Calculated properties

r2SCANh gives Sr16AlRh7Ta8O48 in I4/m a computed band gap with spin-orbit coupling of 2.57 eV, a density of 7.34 g/cm³ and an energy above competing phases of 2 meV/atom.
HSE gives HfO₅₆V₁₆Zr₇ in #148 a computed band gap with spin-orbit coupling of 4.06 eV.
HSE gives BiCu₄O₃₂Rh₃S₈ in #12 a computed band gap with spin-orbit coupling of 1.73 eV, a density of 3.83 g/cm³ and an energy above competing phases of 56 meV/atom.
HSE predicts that La12Y11BiO24(O2)12 in Cm has a computed band gap with spin-orbit coupling of 4.41 eV.